Simulation summary

With PBEsol on rescaled r²SCAN geometries, we obtain for a S$_{i}$ center in TaN (P$\bar{6}$m2, no. 187) (lowest-energy site, S kicks out N and occupies its site, S coordinated by 6 Ta and 4 N, host N displaced off-lattice, S referenced to H$_{2}$S with H$_{2}$ as by-product) (remark: not checked against measurements; the small cell strains the interstitial, raising its energy) a solution energy (without zero-point energy) of 6.83 eV and a solution energy (with zero-point energy from r2SCAN) of 6.78 eV. Calculations on an O vacancy near the interface of Hf0.5Zr0.5O2/SiO2 on Si(001) (1.7 Å into the amorphous Hf0.5Zr0.5O2 from interface 2, the first interface of SiO2 with Hf0.5Zr0.5O2, at a site bonded to 3 Hf) with HISS (remark: one site in one model; a metastable level in HSE06; not converged with the cell's size; a lower structure may be missing; the same calculation in HSE06 missed its lab check) yield a transition level above valence band of Si (+2/+1) of 0.90 eV. With HSE06, we obtain for the O$_{C}$–C$_{Si}$ complex in 4H-SiC (4H polytype, charge +1, spin 1/2, on the hexagonal site of C and the quasi-cubic site of Si, about Cs symmetry, nucleus: O with 3 Si at 1.83 Å, part of the defect, 2.79 Å from the atom with the most spin) an isotropic ¹⁷O hyperfine coupling a of -32.4 MHz, an axial ¹⁷O hyperfine coupling b (A∥ = a + 2b) of -1.39 MHz, a quadrupole coupling eQVzz/h of ¹⁷O of 6.71 MHz, a field-gradient asymmetry η of 0.05, a net spin on the atom (in its Voronoi cell) of 0.018 electrons and a net s spin on the atom (in its PAW sphere) of 0.003 electrons. With r²SCAN+rVV10//rev-vdW-DF2, we obtain for the reaction Me-amd* → CH3NC(CH3)NCH2* + H* on Ru(10-15) precovered with 3.0 O per nm² (1.35 nm² cell, Me-amd: N,N'-dimethylacetamidinate) (remark: the same calculation in rev-vdW-DF2 missed its lab check on clean surfaces' barriers) an activation barrier from the adsorbed reactant of 0.59 eV, a reverse activation barrier from the separately adsorbed products of 0.71 eV and an energy of the transition state less that on the clean surface, both relative to the gas of 0.27 eV. Calculations on the reaction SiCl3* + H* → SiCl2* + HCl(g) (elimination from an adsorbed fragment; the group's Cl leaves with the other site's H, and its Si atom bonds to that site) at neighbouring atoms of two dimers in one row (Ge-SiCl3 and Ge-H) on otherwise H-covered Ge(001)-2×1 (2.56 nm² cell) with transition-state theory on rev-vdW-DF2//r²SCAN+rVV10 (remark: not checked against measurements) yield a log10 of the rate constant of crossing the barrier in s⁻¹ (300 °C) of -7.0, a log10 of the rate constant of crossing the barrier in s⁻¹ (400 °C) of -3.9 and a log10 of the rate constant of crossing the barrier in s⁻¹ (500 °C) of -1.6. Calculations on a Ca$_{Sb}$ center in BiSbTe$_{3}$ (P2/m, no. 10) (chemically ordered alloy) with HSE06 (remark: this method missed its lab check) yield a highest stable charge of 0.00 e and a lowest stable charge of -1 e. With vdW-DF2, we obtain for RuCp2 adsorbed on Pt(111), with a quarter layer of O in fcc hollows (2×2) (molecularly adsorbed at 0.94 per nm²) (remark: partly dissociated, with a bond stretched by over 18%; a bond of the surface opens) a shortest bond from adsorbate C to surface Pt of 2.14 Å. With HSE06 ΔSCF, we obtain for a Si atom (bonded to 3 Si at 2.36 to 2.40 Å; 2.1 Å from the defect's centre; 3.4 Å into the Si from the interface) at a Si vacancy (charge 0; 2.1 Å into the Si from the interface) in a stack of SiO$_{2}$ on Si(001) under 1.5% biaxial tensile strain (remark: atoms' shifts narrowly missed their lab check; one small model of the interface; atoms move off their sites; the frozen core made Si's shifts 12% too large in test molecules) a core-level Si 2p binding-energy shift (relative to the same atom without the defect) of -0.44 eV.